Computed values

HSE06 hybrid DFT run on Ba2TaMoO6 in Fm-3m, (100)-oriented surface, Ba2O2-terminated, with TaMoO4 beneath, from the bulk band edges finished: electron affinity χ = 0.4 eV